Compound  Space group  Case  Functional  Remark  Result
PtNi3Al4  I4/mmm  neutral Al vacancy (next to 6 Al, 6 Ni and 2 Pt), 32-atom cell, from the pure elements  PBEsol  -  formation energy E$_f$ 2.41 eV
tetragonal Ni$_6$Sb  No. 123  point defect Ni$_{Sb}^{0}$, 28-atom host supercell, Sb-rich regime  PBEsol  -  formation energy E$_f$ 2.00 eV
ScZnIn  P63mc  (11-20) surface, 4.5 Å film  r²SCAN  -  average nearest-neighbor distance ⟨d$_{NN}$⟩ 2.830 Å; slab thickness between the outermost nuclei 2.862 Å; minimum interatomic distance 2.827 Å
PdAl  P213  Ge substituting for Pd, 1 in 16  N12  doubtful  energy of substitution 2.07 eV